Computed values

With ωB97M-V//r²SCAN+rVV10 with a CCSD(T) cluster correction, we obtain for the etch step (*Si)2SiF2 + H2O(g) → (*Si)SiF2(OH) + *SiH (H2O breaking the Si-Si back bond; once the site has reacted with 1 HF) on H-terminated Si(111) with one H per top-layer Si atom (1.15 nm² surface cell) (remark: not checked against measurements) an adsorption energy before reaction (negative if bound) of -0.20 eV and a reaction energy (from the separated reactants to the product) of -0.82 eV.